Simulation summary

formula; case; theory; remark; E_B(Al 2p3/2) − E_B(substrate Al 2p3/2) [eV]
F-terminated amorphous Al2O3 (7.2 F nm⁻²); "surface Al atom (bonded to F and 3 O, and to N of the adsorbate; 1.5 Å below the adsorbate-free surface's top heavy atom) beside intact adsorbed SiH3(NiPr2), adsorbed at an areal density of 0.90/nm²"; PBEsol ΔSCF on r2SCAN+rVV10 geometries; "its lab check passed, but had no case like this; one small patch, and a learned potential made the glass; the surface is metastable, as it has a lower form; a bond of the surface opens"; 0.65